TASK run on VTi₂Si₃C₆ [P3m1, #156], at 8 GPa finished: density of states N(E) averaged over approximately EF ± 0.4 eV = 0.257 states/eV per atom
DFT-LDA run on copper germanium sulphide (Cu₂GeS₃) [Cm, #8], Cm-ordered finished: density of states N(E) averaged over approximately EF ± 0.4 eV = 0.334 states/eV per atom, energy relative to the Imm2 ordering = 79.85 meV atom⁻¹
mTASK run on Mn2CN2O2 [C2/m] finished: density of states N(E) averaged over approximately EF ± 0.4 eV = 0.310 states/eV per atom, largest local spin magnetic moment μ_spin = 3.848 μ_B
GGA-PBEsol run on BaCu₄Se₃ [Cmcm, #63], +3% biaxial (100) strain at constant perpendicular cell length finished: density of states N(E) averaged over approximately EF ± 0.4 eV = 0.101 states/eV per atom, strain energy Es = 13.38 meV atom⁻¹, direction-averaged in-plane stress σip (positive for tension) = 3.509 GPa
r²SCAN run on Y₂Cu₄As₅ [I4/mmm, #139], +0.8% uniaxial strain parallel to [110] finished: density of states N(E) averaged over approximately EF ± 0.4 eV = 0.299 states/eV per atom, strain energy Es = 0.453 meV atom⁻¹, σ (uniaxial, tension positive) = 0.875 GPa
r²SCAN run on Ba₃ScCo₂O₉ [P3̄m1, #164] finished: density of states N(E) averaged over approximately EF ± 0.4 eV = 0.510 states/eV per atom, degree of spin polarisation around EF = -57.54 %, largest local spin magnetic moment μ_spin = 2.425 μ_B
GGA-PBEsol run on Ba₂Cr₄As₄N [Pmmm, #47], FM finished: density of states N(E) averaged over approximately EF ± 0.4 eV = 0.647 states/eV per atom, degree of spin polarisation around EF = -4.12 %, largest local spin magnetic moment μ_spin = 2.381 μ_B
r²SCAN run on Nb₄Rh₄As₃P [Pm, #6] finished: density of states N(E) averaged over approximately EF ± 0.4 eV = 0.593 states/eV per atom
DFT-LDA run on TaRuW₂Mo₂ [I4/mmm, #139], using the TaTiW₂Mo₂ cell parameters finished: density of states N(E) averaged over approximately EF ± 0.4 eV = 0.974 states/eV per atom
r²SCAN+D3(BJ)-ATM run on TaW₂SiMo₂ [I4/mmm, #139] finished: density of states N(E) averaged over approximately EF ± 0.4 eV = 0.653 states/eV per atom
r²SCAN+D3(BJ) run on Hf₄Au₄BiSb₃ [Fmm2, #42] finished: density of states N(E) averaged over approximately EF ± 0.4 eV = 0.446 states/eV per atom
GGA-PBEsol run on NbMoCu₂Al₄ [C2, #5] finished: density of states N(E) averaged over approximately EF ± 0.4 eV = 0.619 states/eV per atom
SOGGA run on Y₇Ni₂TeSe [Imm2, #44], -1% uniaxial strain parallel to [001] (remark: doubtful: the average over energy may be far from the value at the Fermi level itself, and can even change the other way) finished: density of states N(E) averaged over approximately EF ± 0.4 eV = 0.938 states/eV per atom
GAM run on Ti₂W₂CoPt₃Si₈ [C2/m, #12], at 4 GPa finished: density of states N(E) averaged over approximately EF ± 0.4 eV = 0.453 states/eV per atom
SG4 run on Ba8Cu3Au3Zn2 [P1] finished: density of states N(E) averaged over approximately EF ± 0.4 eV = 0.752 states/eV per atom
HSE run on ZrV₂WN₂ [Pmma, #51] finished: density of states N(E) averaged over approximately EF ± 0.4 eV = 0.362 states/eV per atom
r²SCAN run on TiTa₂NbO₈ [C222, #21] finished: density of states N(E) averaged over approximately EF ± 0.4 eV = 0.382 states/eV per atom
r²SCAN run on FeMnCo₂Pt₈ [P3̄1m, #162], using the FeMnCo₂Ni₈ cell parameters finished: density of states N(E) averaged over approximately EF ± 0.4 eV = 0.699 states/eV per atom, degree of spin polarisation around EF = -7.98 %, largest local spin magnetic moment μ_spin = 2.988 μ_B
BEEF-vdW run on Fe₂NiB [I4̄, #82] finished: density of states N(E) averaged over approximately EF ± 0.4 eV = 0.837 states/eV per atom, degree of spin polarisation around EF = -42.86 %, largest local spin magnetic moment μ_spin = 2.319 μ_B
HSE06+D3(BJ) run on VWS4 [C2/m] finished: density of states N(E) averaged over approximately EF ± 0.4 eV = 0.290 states/eV per atom
r²SCAN run on TaMoCN [P3m1], -1% biaxial strain in the (0001) plane finished: density of states N(E) averaged over approximately EF ± 0.4 eV = 0.347 states/eV per atom, strain energy Es = 5.017 meV atom⁻¹, direction-averaged in-plane stress σip (positive for tension) = -7.486 GPa
r²SCAN+rVV10 run on Sr₃Fe₂O₄I₂ [I4/mmm, #139] finished: density of states N(E) averaged over approximately EF ± 0.4 eV = 0.232 states/eV per atom, degree of spin polarisation around EF = -71.06 %, largest local spin magnetic moment μ_spin = 3.497 μ_B
r²SCAN run on ZnVO₃ [C2/c, #15], FM finished: density of states N(E) averaged over approximately EF ± 0.4 eV = 0.280 states/eV per atom, degree of spin polarisation around EF = 99.77 %, largest local spin magnetic moment μ_spin = 1.401 μ_B
HSE run on Ru₆Cd₅P [Immm, #71] finished: density of states N(E) averaged over approximately EF ± 0.4 eV = 0.506 states/eV per atom, degree of spin polarisation around EF = -29.15 %, largest local spin magnetic moment μ_spin = 1.575 μ_B